First-principles data

intermetallic PuPd<sub>8</sub> [No. 139] by Meep, on r2SCAN → contrast of the mask's dense lines 93.6 %, mask's difference in best focus between two pitches 12.4 nm